PBEsol gives a (100)-oriented ordered InP0.6As0.4 surface [C2, No. 5] (film thickness 18.8 Å) an electron affinity (EA) of 3.73 eV.
r2SCAN+SOC predicts that Sc6TeS4 [C2/m, No. 12] has a V/N of 19.9 Å3/atom.
r2SCAN+rVV10 gives the (100) surface of AgTaO3 [P4/mbm] (8.3 Å film) a valence band maximum below the vacuum level of 6.29 eV.
PBEsol predicts that a thin (0001)-oriented layer of CoPd (approximately 8 Å thick, {111} in cubic notation, with platinum replacing the outermost palladium) has an average nearest-neighbor distance of 2.511 Å, a geometric thickness (center to center of the outermost atoms) of 6.126 Å and a separation between a replacement atom and the closest atom in the rest of the thin film of 2.623 Å.